Simulation summary

Compound, Symmetry, System, Functional, Volume [Å3/atom]
KBiHf2Se6, P4/mmm, -, DFT (PBE), 28
hafnium zirconium titanium nitride (HfZr₂TiN₄), "Fmmm, no. 69", -, DFT (PBEsol), 11
lead lanthanum tantalum oxide (Pb₂LaTaO₆), "Pmm2, no. 25", -, rev-vdW-DF2, 17
NbW₂Mo intermetallic, "P2/m, no. 10", +2% (001) biaxial strain, SevenNet-0 (machine-learned potential), 17